Crystal  Space group  Method  Remark  Theoretical gap between filled and empty bands at the mesh's k-points, which can be wider than the band gap (0 if under 0.1 eV) [eV]
hexagonal Ga2CoFe2Dy  P6/mmm, no. 191  DFT-PBE  4f levels left out  0.00
monoclinic SnMnF4  C2/c, no. 15  DFT-r2SCAN  -  3.44
triclinic PtBi2Ni3O8  P-1, no. 2  PBE+U  -  1.39
monoclinic Nb2MnO7  Cm, no. 8  PBE+U  -  0.00
hexagonal V21Tm5B4  P6/mmm, no. 191  DFT-PBE  4f levels left out  0.00
tetragonal Fe10Sr4NaP10  I4/m, no. 87  DFT-PBE  -  0.00
BaNiAuAl2  P4/nmm  DFT-PBE  -  0.00
monoclinic WMnYO6  C2/c, no. 15  PBE+U  -  1.57